Crystal & Space group & System & Method & Peak figure of merit with holes at 900 K for the lattice scaled from 300 K \\
\hline
Si$_2$TeS & Cc, #9 & temperature: 900, bands: hse06, carriers: holes, doping: 19 & derived from AMSET without the carriers' screening of phonons (r2SCAN's bands fitted to HSE06's, with spin-orbit coupling), and from the phonons' Boltzmann equation (r2SCAN+rVV10) & 0.64 \\
BiCoTh & F$\bar{4}$3m, #216 & temperature: 300 & derived from AMSET without the carriers' screening of phonons (r2SCAN's bands fitted to HSE06's, with spin-orbit coupling), and from the phonons' Boltzmann equation (r2SCAN) & 1.09 \\
FeNbSb half-Heusler & - & - & derived from AMSET without the carriers' screening of phonons (r2SCAN's bands fitted to HSE06's, with spin-orbit coupling), and from the phonons' Boltzmann equation (r2SCAN) & 0.69 \\
Mg$_3$Sb$_2$ & I$\bar{4}$2d, #122 & temperature: 300 & derived from AMSET without the carriers' screening of phonons (r2SCAN's bands fitted to HSE06's, with spin-orbit coupling), and from the phonons' Boltzmann equation (r2SCAN) & 0.66 \\